Formula, Symmetry, Functional, Remark, "Energy of mixing ΔE_mix (reference states: Hg2ZnCdS4 and Mg2ZnCdS4, both in space group Cm) [meV per atom]"
MgHgZnCdS4, "Cm, monoclinic", r2SCAN, doubtful: it includes the strain energy of another functional's geometry, -3.165